DFT results

- ferroelectric orthorhombic HfO2, F atom occupying an O lattice site complexed with a F atom occupying an O lattice site, charge -1, spin 1/2, on the O site with 3 Hf at a mean 2.10 Å and the O site with 4 Hf at a mean 2.18 Å, about C1 symmetry, nucleus: Hf with 5 O at 2.10 to 2.21 Å and 2 F at 2.12 to 2.20 Å, 3.44 Å from the atom with the most spin: PBEsol on HSE06 geometries (remark: hardly checked against measurements for such a metal; this charge is never the stable one; the electron may be partly the host's own; the orbital term is left out, and may be large; the isotropic part lacks core polarization) isotropic ¹⁷⁷Hf hyperfine coupling a 32.4 MHz, axial ¹⁷⁷Hf hyperfine coupling b (A∥ = a + 2b) -3.71 MHz